Simulation summary

r²SCAN+rVV10 gives a freestanding (110)-oriented tetragonal Hf0.5Zr0.5O2 (P42/nmc) thin film with a thickness of 6 cation layers (indexed on a 3.6 × 3.6 × 5.2 Å cell, Hf and Zr in alternate planes, with 1 H2O taken up on each face per 26 Å² cell) (remark: not checked against measurements; it may have no barrier to the lower form; only metastable) a surface stress along the 5.06 Å cell edge (tensile positive) of -0.05 N/m, a surface stress component perpendicular to the 5.06 Å axis (positive in tension) of 1.41 N/m and a magnitude of the surface shear stress along the 5.06 Å cell edge of 0.40 N/m.

PBEsol ΔSCF on r²SCAN+rVV10 geometries predicts that a Hf atom (in Cl3H2Hf2O3; bonded to 3 O, and to 2 O of the surface) of the adsorbed product of the step Hf-O-H* + HfCl4 → Hf-O-HfCl3* + HCl (earlier: HfCl4 binds at O-H and loses Cl as HCl, then H2O replaces the grafted group's Cl with OH, releasing HCl (three times)) on α-cristobalite SiO2(101) surface with 4.9 single silanol groups per nm² (coverage 0.61 per nm²) (remark: its lab check passed, but had no case like this; its calibration, in a metal, may not carry over; the product may have lower forms; less sure for a transition metal in a compound) has a Hf 4f7/2 core-level binding energy (CLBE, from the surface's pre-adsorption vacuum level, aligned to one measured peak) of 22.71 eV.

r2SCAN gives wurtzite-structure GaN with 37.5% of its cation sites occupied by Sc (stress-free, one quasi-random Ga30Sc18N48 cell) (remark: the same calculation in r2SCAN+rVV10 missed its lab check) an ε_∞ perpendicular to c of 5.77 and a high-frequency relative permittivity ε_∞ along c of 5.95.

LC-ωPBE-D3(BJ)/SMD//B3LYP-D4 gives aqueous Si-N acid hydrolysis of Si(OH)3-NH2 (SiN cluster model) with H3O⁺ (4 further explicit waters, etchant at 1 mol/L, associative path) (remark: this method missed its lab check; the change with temperature is unreliable; ωB97M-V's Si-N barriers are far below those from measured etch rates) a log10 of the Eyring rate constant per bond (s⁻¹) at 80 °C and 1 M etchant of 8.3 and a log10 of the Eyring rate constant per bond (s⁻¹) at 160 °C and 1 M etchant of 8.7.

r²SCAN with half a core hole predicts that an O atom (of a hydroxyl; neighbours Ga at 2.01 Å (which has 5 O), Zn at 2.01 Å (4 O), Zn at 2.10 Å (5 O); H at 0.971 Å; 0.97 Å from the defect) at interstitial H (charge +1; as a hydroxyl; nearest metals Ga at 2.4 Å, Zn at 2.4 Å, Zn at 2.5 Å, Zn at 2.8 Å and Ga at 2.9 Å) in amorphous InGaZnO4 (remark: such values missed their lab check; a learned potential made the glass) has an O K-edge XAS onset shift vs. the same atom in the defect-free structure of 2.10 eV and a shift of the intensity-weighted mean energy of the O K-edge absorption vs. the same atom with the defect absent of 1.31 eV.

ωB97M-V/SMD//B3LYP-D4 predicts that Si-H cleavage by HF2⁻(aq) in Si(OH)F2-H (3 further explicit waters, etchant at 1 mol/L, an alternative to the lowest path found, associative path) (remark: this method missed its lab check) has a Δ‡G at 25 °C (greatest increase from the reactants or any preceding local minimum) of 61.5 kJ/mol.

HSE06 predicts that a Si dangling bond (backed by three Si) near the interface of SiO2 on Si(001) (model 3) (0.8 Å into the Si from interface 2, total charge -1, reaction: Si-H + H in a bond of the channel → bare Si + H2) (remark: one path at one site in one model; the bonds that change differ from those named; the reactants have a lower arrangement; the products have a lower arrangement; this method missed its lab check) has a reaction energy, ΔE of 0.39 eV.

r²SCAN ΔSCF gives interstitial C in β-gallium(III) oxide [C2/m] (charge +4, atom: O with 1 C at 1.29 Å and 1 Ga at 2.14 Å, 1.3 Å from the defect) (remark: such values missed their lab check) an O 1s XPS chemical shift vs. the equivalent site in the defect-free crystal of 4.22 eV, an O 1s core-level shift with respect to the site-averaged pristine bulk value of 4.00 eV, an initial-state O 1s binding-energy shift with respect to the corresponding site in the pristine crystal of 3.81 eV and a final-state relaxation contribution to the O 1s BE shift from the perfect-lattice value at the same site of 0.41 eV.

HSE06-D3(BJ)//r²SCAN+rVV10 gives the etch step *HfCl3 + HCl(g) → *HfCl3-Cl + H (on 1 O) (HCl splitting its H-Cl bond) on chlorinated monoclinic HfO2 (-111) slab, with terminal Cl at 2.3 per nm² and bridging Cl at 6.9 per nm² (1.31 nm² cell) (remark: not checked against measurements; includes the strain of a crowded layer) a reactant adsorption energy before reaction (negative means binding) of -0.32 eV and a reaction energy from the separated reactants to the product of 0.85 eV.

ωB97M-V//ωB97X-D3(BJ) predicts that the gas-phase dissociation CrMe2⁺ (rearranged) → CrMe + CH3⁺ (remark: not checked against measurements) has a D(0 K) of 5.53 eV.

RPBE//rev-vdW-DF2 gives trimolybdenum silicide(100) [Pm-3n] (outer planes as cut: Mo/Mo2Si/Mo/Mo2Si at depths of 0.0/1.2/2.4/3.7 Å) (remark: not checked against measurements) a specific surface energy (at mid-range chemical potentials) of 2.74 J/m2.

harmonic transition-state theory on r²SCAN+rVV10//rev-vdW-DF2 gives the surface reaction cyclo[CH2CH2CHCHCH](ads) → CpH(ads) + H(ads) on Rh(111) (remark: the same calculation in rev-vdW-DF2 missed its lab check on barriers; the saddle is mainly another motion than the bond's breaking; the slab's lower magnetic state isn't used) a log10(k_1/s⁻¹), forward step, T = 200 °C of 8.8, a log10(k_1/s⁻¹), forward step, T = 300 °C of 9.4, a log10(k_1/s⁻¹), forward step, T = 400 °C of 9.9 and a log10(k_rev/s⁻¹) at 300 °C, per site at unit coverages of 4.8.

r²SCAN+rVV10 predicts that adsorbed CF2 on bare Ni(111) (coverage 1.20 per nm², intact) has a deformation energy of the surface of 0.08 eV, an adsorbate deformation energy of 0.12 eV, an interaction energy of the strained adsorbate and surface in the distortion/interaction analysis of -2.82 eV, a nonlocal dispersion contribution to the adsorption energy of -0.23 eV, a zero-point vibrational energy difference upon adsorption of 0.05 eV and a highest adsorbate harmonic frequency of 1028 1/cm.

DD-r²SCAN gives a defect pair of a Si-for-Al substitution and a vacancy on the N sublattice in 2H-aluminum nitride (in its lowest form at each charge) (remark: not checked against measurements) a relaxation volume (charge state -1, electron reservoir at the VBM) of -0.9 Å³, a relaxation volume ΔV_rel of the -1 charge state, Fermi energy at the conduction band edge of -7.9 Å³, a change in formation energy per unit tensile biaxial strain in the (001) plane for charge state -1 with the Fermi level at the valence band maximum of 69 meV/%, a lowest slope of formation energy vs. tensile strain among defect orientations, uniaxial stress along [100], charge -1, Fermi level at the valence band maximum of -19 meV/% and a max. dE_f/dε over orientations (uniaxial stress ∥ [100], tensile ε > 0, q = -1, E_F = E_VBM) of 46 meV/%.

PBEsol on r²SCAN+rVV10 geometries gives Ruddlesden-Popper Sr2TiO4 with 2 Al for Ti and 1 O vacancy in 4 formula units (lowest arrangement found, stress-free, space group Cmmm, the ideal Ruddlesden-Popper cell's axes a ≤ b) (remark: this method missed its lab check) an ε_∞,aa of 4.45, a high-frequency dielectric constant along b of 4.46 and an ε_∞ (E ∥ c) of 4.29.

RPBE on rescaled r²SCAN geometries (VASP) predicts that Te replacing Al at the coherent twin interface with (111) twin plane in aluminum [Fm-3m] (relative to its site in the bulk) (remark: not checked against measurements) has a segregation energy in a hexagonally stacked layer 0.0 Å from the fault centre of -0.123 eV and a relative energy of the site with local cubic stacking at a distance of 2.3 Å from the middle of the fault of -0.058 eV.